- NbVRu (space group I4mm): PET-MAD-S 1.6 (machine-learned potential) G_Hill 86.55 GPa, modulus of elasticity (Hill average) 225.9 GPa, second-order elastic constant C11 330.4 GPa, second-order elastic constant C12 134.7 GPa, second-order elastic constant C13 127.8 GPa, second-order elastic constant C33 300.4 GPa
- SrYAu2Ga2 (space group P-3m1): PET-OMat-S (machine-learned potential) G_Hill 28.93 GPa, modulus of elasticity (Hill average) 74.89 GPa, second-order elastic constant C11 131.2 GPa, second-order elastic constant C12 53.17 GPa, second-order elastic constant C13 31.51 GPa, second-order elastic constant C33 77.81 GPa
- YBiS2Se (space group P2/m): HSE06+D3(BJ) G_Hill 23.30 GPa, modulus of elasticity (Hill average) 59.05 GPa, Γ-point frequency of the computational cell's topmost phonon branch 283.9 1/cm, ΔE_mix vs. R-3m Bi2S2Se and R-3m Y2S2Se 3.869 meV/atom, VRH Poisson's ratio 0.267
- K4Na2Li2Te3Se (space group Fmm2): DFT (PBEsol) G_Hill 10.71 GPa, modulus of elasticity (Hill average) 27.27 GPa, Γ-point frequency of the computational cell's topmost phonon branch 282.0 1/cm, ΔE_mix vs. P-4m2 K2NaLiTe2 and P-4m2 K2NaLiSe2 7.219 meV/atom, VRH Poisson's ratio 0.273, longitudinal acoustic velocity (polycrystalline average) 3.338 km s⁻¹
- HfAu4Zn (space group Cmmm): PET-MAD-S 1.6 (machine-learned potential) G_Hill 27.16 GPa, modulus of elasticity (Hill average) 76.10 GPa, VRH Poisson's ratio 0.401, longitudinal acoustic velocity (polycrystalline average) 3.180 km s⁻¹, polycrystalline shear wave velocity 1.292 km s⁻¹, θ_D^el 167.6 K
- L12 Ni3Pd: EAM (force field) G_Hill 62.56 GPa, modulus of elasticity (Hill average) 165.7 GPa, second-order elastic constant C11 203.9 GPa, second-order elastic constant C12 133.5 GPa, second-order elastic constant C44 91.90 GPa, VRH Poisson's ratio 0.324
- PtTe2 (space group Fd-3m): DFT (PBEsol) G_Hill 13.92 GPa, modulus of elasticity (Hill average) 36.51 GPa, second-order elastic constant C11 46.94 GPa, second-order elastic constant C12 25.03 GPa, second-order elastic constant C44 16.33 GPa, VRH Poisson's ratio 0.312
- CsPN2 (space group Fd-3m): DFT (PBEsol) G_Hill 127.7 GPa, modulus of elasticity (Hill average) 307.8 GPa, second-order elastic constant C11 281.3 GPa, second-order elastic constant C12 120.3 GPa, second-order elastic constant C44 173.9 GPa
- Na2TlBiBr6 (space group R3): PET-OMat-S (machine-learned potential) G_Hill 5.19 GPa, modulus of elasticity (Hill average) 13.92 GPa, second-order elastic constant C11 21.39 GPa, second-order elastic constant C12 11.96 GPa, second-order elastic constant C13 11.09 GPa, second-order elastic constant C33 20.33 GPa
- ZnY2ScN (space group P4/mmm): PET-OMAD-S (machine-learned potential) G_Hill 64.67 GPa, modulus of elasticity (Hill average) 157.0 GPa, second-order elastic constant C11 178.0 GPa, second-order elastic constant C12 34.27 GPa, second-order elastic constant C13 49.41 GPa, second-order elastic constant C33 204.4 GPa
- Sc2AgF8 (space group C2/m): PET-MAD-S 1.6 (machine-learned potential) G_Hill 37.05 GPa, modulus of elasticity (Hill average) 95.78 GPa, VRH Poisson's ratio 0.293, longitudinal acoustic velocity (polycrystalline average) 5.508 km s⁻¹, polycrystalline shear wave velocity 2.982 km s⁻¹, θ_D^el 424.9 K
- HfTi2N (space group Cmmm): PET-OMAD-S (machine-learned potential) G_Hill 70.04 GPa, modulus of elasticity (Hill average) 178.8 GPa, VRH Poisson's ratio 0.276, longitudinal acoustic velocity (polycrystalline average) 5.217 km s⁻¹, polycrystalline shear wave velocity 2.900 km s⁻¹, θ_D^el 395.5 K
- MgPt2Cd (space group I4/mmm): MACE-MPA-0 (machine-learned potential) G_Hill 54.91 GPa, modulus of elasticity (Hill average) 144.5 GPa, second-order elastic constant C11 188.8 GPa, second-order elastic constant C12 97.20 GPa, second-order elastic constant C13 109.6 GPa, second-order elastic constant C33 168.7 GPa
- Zr2Sn3S7Se3 (space group P3m1): rVV10 G_Hill 21.03 GPa, modulus of elasticity (Hill average) 52.98 GPa, second-order elastic constant C11 113.8 GPa, second-order elastic constant C12 30.33 GPa, second-order elastic constant C13 15.28 GPa
- LiGeNO (space group R3m): DFT (PBEsol) G_Hill 61.02 GPa, modulus of elasticity (Hill average) 153.4 GPa, second-order elastic constant C11 282.4 GPa, second-order elastic constant C12 84.20 GPa, second-order elastic constant C13 31.80 GPa
- Ca6AlPbO2 (space group Fm-3m): MACE-MPA-0 (machine-learned potential) G_Hill 34.75 GPa, modulus of elasticity (Hill average) 84.77 GPa, Γ-point frequency of the computational cell's topmost phonon branch 281.1 1/cm, ΔE_mix vs. Pm-3m Ca3AlO and Pm-3m Ca3PbO 8.849 meV/atom, VRH Poisson's ratio 0.220, longitudinal acoustic velocity (polycrystalline average) 5.180 km s⁻¹
- Hg2Zn2Se3Te (space group Cm): Stillinger-Weber (force field) G_Hill 23.37 GPa, modulus of elasticity (Hill average) 61.90 GPa, VRH Poisson's ratio 0.324, longitudinal acoustic velocity (polycrystalline average) 3.596 km s⁻¹, polycrystalline shear wave velocity 1.833 km s⁻¹, θ_D^el 204.5 K
- Y2RuTe (space group R-3m): SevenNet-0 (machine-learned potential) G_Hill 16.83 GPa, modulus of elasticity (Hill average) 45.91 GPa, second-order elastic constant C11 69.08 GPa, second-order elastic constant C12 39.21 GPa, second-order elastic constant C13 50.67 GPa, second-order elastic constant C33 110.6 GPa
- CaY3Pt4Cd2 (space group C2): PET-OMAD-S (machine-learned potential) G_Hill 33.68 GPa, modulus of elasticity (Hill average) 90.91 GPa, Γ-point frequency of the computational cell's topmost phonon branch 227.6 1/cm, ΔE_mix vs. Immm Ca2Pt2Cd and Immm Y2Pt2Cd -0.559 meV/atom, VRH Poisson's ratio 0.350, longitudinal acoustic velocity (polycrystalline average) 3.768 km s⁻¹
- NiAg4Cu2 (space group I4/mmm): SevenNet-0 (machine-learned potential) G_Hill 23.04 GPa, modulus of elasticity (Hill average) 63.95 GPa, second-order elastic constant C11 126.5 GPa, second-order elastic constant C12 73.74 GPa, second-order elastic constant C13 90.48 GPa, second-order elastic constant C33 98.42 GPa
- Hf2Au3 (space group P4/nmm): MACE-MPA-0 (machine-learned potential) G_Hill 38.24 GPa, modulus of elasticity (Hill average) 106.1 GPa, second-order elastic constant C11 164.7 GPa, second-order elastic constant C12 153.2 GPa, second-order elastic constant C13 133.0 GPa, second-order elastic constant C33 264.0 GPa
- MnFe2Co3 (space group P2/m): DFT (PBEsol) (remark: doubtful: the cells may be in different spin or electronic states, so their differences needn't come from the stated change) G_Hill 156.9 GPa, modulus of elasticity (Hill average) 390.5 GPa
- Hg5MgSe2Te4 (space group P3m1): MACE-MPA-0 (machine-learned potential) G_Hill 13.73 GPa, modulus of elasticity (Hill average) 36.60 GPa, second-order elastic constant C11 60.62 GPa, second-order elastic constant C12 28.40 GPa, second-order elastic constant C13 21.93 GPa, second-order elastic constant C33 62.64 GPa
- VCuAl2 (space group P4/mmm): PET-OMAD-S (machine-learned potential) G_Hill 83.93 GPa, modulus of elasticity (Hill average) 207.1 GPa, second-order elastic constant C11 223.9 GPa, second-order elastic constant C12 92.09 GPa, second-order elastic constant C13 79.42 GPa, second-order elastic constant C33 218.8 GPa
- KLaBaF6 (space group P3): PET-MAD-S 1.6 (machine-learned potential) (remark: doubtful) G_Hill 28.58 GPa, modulus of elasticity (Hill average) 74.72 GPa, second-order elastic constant C11 99.51 GPa, second-order elastic constant C12 49.52 GPa, second-order elastic constant C13 41.80 GPa, second-order elastic constant C33 117.2 GPa
- MgHg3ZnTe5 (space group R3m): PET-OMAD-S (machine-learned potential) G_Hill 12.34 GPa, modulus of elasticity (Hill average) 33.66 GPa, second-order elastic constant C11 62.46 GPa, second-order elastic constant C12 34.21 GPa, second-order elastic constant C13 27.13 GPa, second-order elastic constant C33 67.90 GPa
- Sc6Se5S (space group P-62m): SevenNet-l3i5 (machine-learned potential) G_Hill 34.48 GPa, modulus of elasticity (Hill average) 90.77 GPa, Γ-point frequency of the computational cell's topmost phonon branch 296.8 1/cm, ΔE_mix vs. P63/mmc ScS and P63/mmc ScSe -4.042 meV/atom, VRH Poisson's ratio 0.316, longitudinal acoustic velocity (polycrystalline average) 5.209 km s⁻¹
- NaPbIrH6 (space group F-43m): vdW-DF-cx G_Hill 17.32 GPa, modulus of elasticity (Hill average) 45.70 GPa, second-order elastic constant C11 70.10 GPa, second-order elastic constant C12 28.26 GPa, second-order elastic constant C44 15.26 GPa
- Cd2Zn2S3Se (space group Cmm2): MACE-MPA-0 (machine-learned potential) G_Hill 21.30 GPa, modulus of elasticity (Hill average) 56.67 GPa, VRH Poisson's ratio 0.330, longitudinal acoustic velocity (polycrystalline average) 4.271 km s⁻¹, polycrystalline shear wave velocity 2.151 km s⁻¹, θ_D^el 249.2 K
- Ti2Pt3 (space group C2/m): MACE-MPA-0 (machine-learned potential) G_Hill 76.01 GPa, modulus of elasticity (Hill average) 203.0 GPa, VRH Poisson's ratio 0.336, longitudinal acoustic velocity (polycrystalline average) 4.606 km s⁻¹, polycrystalline shear wave velocity 2.292 km s⁻¹, θ_D^el 306.2 K
- FeRhF6 (space group R-3): DFT (PBEsol) G_Hill 33.96 GPa, modulus of elasticity (Hill average) 76.29 GPa, second-order elastic constant C11 69.07 GPa, second-order elastic constant C12 -9.76 GPa, second-order elastic constant C13 32.03 GPa, second-order elastic constant C33 94.82 GPa
- Li5VO5 (space group C2/m): DFT (PBEsol) G_Hill 70.90 GPa, modulus of elasticity (Hill average) 174.3 GPa, VRH Poisson's ratio 0.229, longitudinal acoustic velocity (polycrystalline average) 8.371 km s⁻¹, polycrystalline shear wave velocity 4.963 km s⁻¹